Simulation summary

- iron chromium oxide (Fe2Cr3O12) [P2_1/c], fixed Fe2Se3O12 cell: DFT-PBEsol net magnetic moment μ 0.59 μB per atom
- MnCoBi3 [Cmmm], +1.8% shear strain between [001] and [010]: SOGGA11 net magnetic moment μ 0.77 μB per atom